First-principles data

[r2SCAN on r2SCAN+rVV10 geometries] porous methylated silica glass (SiCOH) containing two CH3 groups per three Si (modeled by Si27C18O45H54), reaction Si-O + H2S → Si-SH + H-O of one molecule with one Si-O bond, at one 1.63 Å bond picked as typical, with the attacked Si bonded to 3 O and 1 C, and the leaving O to 2 Si at an angle of 143° to the bond (remark: not checked against measurements; the glass is a bond-switching model): ΔE(free molecule + empty glass → pre-reaction complex) = -0.18 eV
[r2SCAN on r2SCAN+rVV10 geometries] silicon-rich hydrogenated amorphous silicon nitride (SiN:H) with 13% H (modelled as Si52N56H16), reaction Si-Si + HCl → Si-Cl + H-Si of one molecule with one Si-Si bond, at one 2.43 Å bond picked for a low transition state, with the attacked Si bonded to 1 H, 2 N and 1 Si, and the leaving Si to 3 N and 1 Si at angles of 91°, 98° and 145° to the bond (remark: not checked against measurements; the glass is a bond-switching model): ΔE(free molecule + empty glass → pre-reaction complex) = -0.12 eV